formula  space group  system  method  remark  result
the aqueous cleavage of the Si-O bond of Si(OH)3-OH by HF2⁻  -  6 further explicit waters, etchant at 1 mol/L, an alternative to the lowest path found, associative path  PBE0-D3(BJ)/SMD//B3LYP-D4  this method missed its lab check  largest free energy barrier at 25 °C measured from the reactants or any preceding minimum 60.1 kJ mol⁻¹
the reaction SiH4* → SiH3* + H* on Ru(0001) precovered with 6.9 Cl per nm²  -  1.02 nm² cell  rev-vdW-DF2  not checked against measurements; it may split as it lands  reaction energy for separately adsorbed reactants and products -0.25 eV
the reaction SiCl4* → SiCl3* + Cl* on Si-terminated NiSi2(111) precovered with 1.7 PF3 per nm²  -  1.15 nm² cell  harmonic transition-state theory on RPBE//rev-vdW-DF2  only an estimate, as no saddle converged; may be too fast, as any rise to the separated fragments isn't counted; the reactant is unbound in this method, so this means little  log10 of the forward rate coefficient in s⁻¹ at 200 °C 2.9; log10 of the forward rate coefficient in s⁻¹ at 300 °C 4.5; log10 of the forward rate coefficient in s⁻¹ at 400 °C 5.7
NbI$_{5}$(a) → NbI$_{4}$(a) + I(a) on Si-terminated NbSi$_{2}$(10$\bar{1}$2) predosed to a coverage of 9.8 H atoms/nm²  -  surface cell area 1.53 nm²  rev-vdW-DF2  the surface itself rearranges; the layer rearranges into a higher form than its reference, and a lower one may exist  d(Nb–I) at the transition state for the bond being cleaved 3.68 Å; ν‡ (magnitude of the imaginary frequency, fixed slab) 54 1/cm; q$_{Bader}$(ads) at the TS -0.59 e; ZPE correction to the forward barrier -0.01 eV
(001) CuCl$_{2}$ surface  -  reaction Cu(OiPr)* + Cl* + iPrOH(g) → Cu(OiPr)2* + HCl(g) at a top Cu atom (originally bonded to 4 Cl), 1.67 nm² surface cell  HSE06-D3(BJ)//r2SCAN+rVV10  not checked against measurements; a lower magnetic state may exist; a state may be metastable; its electronic state is in doubt  reaction energy of ligand uptake 1.06 eV
amorphous In-Ga-Zn oxide (In:Ga:Zn = 10:1:1)  -  In atom (bonded to 5 O at 2.04 to 2.32 Å), defect-free, quenched sample 6  r2SCAN  such values missed their lab check, which had only other elements; a learned potential made the glass  C_Q(¹¹⁵In) -196 MHz; electric field gradient asymmetry parameter 0.77
amorphous phase of In-Ga-Zn-O with 1:4:1 cation stoichiometry  -  Ga atom (bonded to 4 O; 3.33 Å from the defect) at an O vacancy holding one H (charge -1; as H on metal; the missing O was bonded to 2 Ga; nearest metals Ga at 1.9 Å, Ga at 2.3 Å, Zn at 2.6 Å, Ga at 2.9 Å and Zn at 3.0 Å)  LAK on r2SCAN geometries  such values missed their lab check; a learned potential made the glass; metals trap two of the electrons, and in HSE06 such forms are almost never as stable as charge +1  ⁷¹Ga quadrupole coupling C_Q (eQV_zz/h) 12.2 MHz
sapphire (aluminum oxide)  -  (C$_\text{O}$–Y$_\text{Al}$) defect complex, charge +3, spin 1/2, about C1 symmetry, nucleus: O with 4 Al at 1.84 to 2.00 Å, 2.57 Å from the atom with the most spin  HSE06  -  isotropic ¹⁷O hyperfine constant A$_{iso}$ -9.39 MHz; ¹⁷O anisotropic HFCC A$_{aniso}$ (A∥ = A$_{iso}$ + 2A_aniso) -5.50 MHz; ¹⁷O C$_{Q}$ 2.83 MHz; asymmetry parameter η 0.08; spin density integrated over the atom's Voronoi cell 0.030 electrons; l = 0 projected spin population in the atom's PAW sphere 0.001 electrons
hydroxylated ($\bar{1}$11) surface of monoclinic HfO$_{2}$ with 2.3 terminal and 2.3 bridging OH groups per nm²  -  C atom (bonded to H and C, and to O of the surface) of intact adsorbed C2H2, coverage = 0.76/nm2  r2SCAN+rVV10  a bond of the surface opens  C–H bond length 1.09 Å; bond length d(C-C) 1.33 Å; carbon–oxygen bond distance to the surface 1.41 Å; vertical position with respect to the top non-H surface atom prior to adsorption 0.4 Å
(111) SrF$_{2}$ surface  -  reaction Sr* + 2 F* + 2 Zn(C2H5)2(g) → Sr vacancy + Sr(C2H5)2(g) + 2 ZnF(C2H5)(g) at a top Sr atom (originally bonded to 7 F), 1.29 nm² surface cell  ωB97M-V//r2SCAN+rVV10  r2SCAN+rVV10 missed its lab check on which materials etch  net reaction energy per atom removed 10.11 eV
aqueous equilibrium [Hg(SO4)(H2O)5] + SO4²⁻ ⇌ [Hg(SO4)2(H2O)4]²⁻ + H2O  -  ligand, in any protonation state: sulfate  ωB97M-V/C-PCM//B3LYP-D4 with no outer waters  the same calculation in ωB97M-V/SMD missed its lab check  binding constant expressed as log10 K at 25 °C 12.7
MgZnSe2  P-4m2  Cr on Zn's site, an ordered alloy, in the growth that favours it most, with chemical potentials relative to the elements of 0 eV for Cr and -0.18 eV for Zn  r2SCAN+rVV10 with HSE06 band edges  not checked against measurements  formation energy E$_{f}$ of the defect with charge +2 for a Fermi level at the top of the valence band -0.24 eV; formation energy E$_{f}$ of the defect with charge +1 for a Fermi level at the top of the valence band -0.12 eV; formation energy E$_{f}$ of the defect with charge 0 for a Fermi level at the top of the valence band 0.97 eV; formation energy E$_{f}$ of the defect with charge -1 for a Fermi level at the top of the valence band 3.31 eV; defect formation enthalpy with the Fermi energy at midgap 0.97 eV